{"formula": "InGa3PSb3", "sg": "P1", "xc": "DFT-PBEsol", "remark": "doubtful: it relaxed to a cell whose proportions differ from the given one's by over 8%; without LO-TO splitting", "highest-frequency Γ mode without LO–TO splitting [cm^-1]": 310}
{"formula": "TaNi4Al5(110) surface", "sg": "P4/mmm", "case": "8.0 Å film", "xc": "HSE12s", "E_vac − E_F [eV]": 4.64}
{"formula": "Hg4MgSe4Te", "sg": "Imm2", "xc": "HSEsol", "calculated bandgap [eV]": 0.21}
{"formula": "Rb2PdCl3I", "sg": "Amm2", "xc": "WC", "remark": "doubtful", "m_h* (harmonic average over directions) [m₀]": 2.188}
{"formula": "Mg2CdZnO4", "sg": "P4/mmm", "case": "neutral magnesium vacancy (VMg) (site 2 of 2), 32-atom cell", "xc": "DFT (LDA)", "remark": "doubtful", "net μ_spin per cell [μ_B]": 0.000}
{"formula": "CaGa3Al(100) surface", "sg": "I4mm", "case": "6.5 Å film", "xc": "DFT-PBEsol", "N(E) within ~0.2 eV of E_F [states/eV per atom]": 0.517}
{"formula": "Nb4Ir5Zn", "sg": "P4/mmm", "xc": "MACE-MPA-0 (machine-learned potential)", "formation energy from the elements [eV per atom]": -0.47}
{"formula": "Mo2SeTe3", "sg": "C2/m", "xc": "vdW-DF-C09", "formation energy from the elements [eV per atom]": -0.30}
{"formula": "NdH2O2Cl", "sg": "P2_1/m", "case": "neutral oxygen vacancy (VO) (site 1 of 2), 24-atom cell", "xc": "PBEsol+SOC", "calculated largest energy gap near the Fermi level [eV]": 0.392, "calculated highest occupied to lowest unoccupied eigenvalue gap [eV]": 0.392}
{"formula": "MgCoAs(010) surface", "sg": "Pnma", "case": "5.9 Å film", "xc": "DFT-HSE06", "N(E) within ~0.2 eV of E_F [states/eV per atom]": 0.651}
{"formula": "Sc2GaAlAs4", "sg": "Amm2", "xc": "SevenNet-l3i5 (machine-learned potential)", "Debye temperature from elastic constants [K]": 149.8}
{"formula": "NbSiSb(101) surface", "sg": "P4/nmm", "case": "9.9 Å film", "xc": "DFT-r2SCAN", "N(E) within ~0.2 eV of E_F [states/eV per atom]": 0.660}